DFT results

Formula  Symmetry  Functional  ε_1 at 633 nm  Dielectric loss factor ε″ at 633 nm wavelength
W2CeSi2C  P4/mmm, #123  DFT-r2SCAN  7.3  20
VTaGe  P-62m, #189  DFT-r2SCAN  7.5  29
PtPd2P  Pnma, #62  DFT-r2SCAN  -4.0  19
Ga2Ni7Sc3  R-3m, #166  DFT-r2SCAN  -7.3  16
Sn2Ga3In  Cmmm, #65  DFT-r2SCAN  -45  22
In2Cu4Sr  I4/mcm, #140  DFT-r2SCAN  -2.5  12
IrCoZrHf  F-43m, #216  DFT-r2SCAN  6.0  14
Pt3Se4  Fd-3m, #227  DFT-r2SCAN  0.71  22